{"compound": "Ag2CuSn", "space_group": "Amm2, no. 38", "method": "r2SCAN", "formation energy [eV per atom]": 0.22}
{"compound": "MoNb4N5", "space_group": "P-6m2", "method": "HSE06", "formation energy [eV per atom]": -1.08}
{"compound": "BaAg2Ge2", "space_group": "I4/mmm, no. 139", "method": "HSE06", "formation energy [eV per atom]": -0.34}
{"compound": "AuNiSn", "space_group": "P4/nmm", "method": "LDA", "remark": "doubtful: it includes the strain energy of another functional's geometry", "formation energy [eV per atom]": -0.08}
{"compound": "ordered Mg0.5Hg0.5Se", "space_group": "I-42d, no. 122", "method": "HSE06", "formation energy [eV per atom]": -0.86}
{"compound": "ZnScZr2", "space_group": "P4mm", "method": "LAK", "remark": "doubtful: it includes the strain energy of another functional's geometry", "formation energy [eV per atom]": -0.14}
{"compound": "Mn2SiMoC4", "space_group": "P3m1", "method": "mBEEF", "formation energy [eV per atom]": 0.32}
{"compound": "LaCuZn2", "space_group": "R3m, no. 160", "method": "WC", "remark": "doubtful: it includes the strain energy of another functional's geometry", "formation energy [eV per atom]": -0.23}